Within r²SCAN+rVV10, the etch step (*O)SiF3 + ClF3(g) → *OClF2 + SiF4(g) (ClF3 breaking the last Si-O back bond; once the site has reacted with 2 HF) on amorphous SiO2 with 4.1 F per nm² (at the Si that starts bonded to F at 1.56, F at 1.57, F at 1.57 and O at 1.60 Å, whose 1.60 Å bond breaks, 1.45 nm² cell) (remark: this method missed its lab check on barriers; a lower path may exist; one patch of a glass that a learned potential made; one site of one small amorphous model; the surface is metastable, as it has a lower form) is found to have an Ea (from the adsorbed state) of 1.11 eV, a ΔE‡ measured from the separated reactants of 0.64 eV and a reverse barrier from the adsorbed products of 0.64 eV.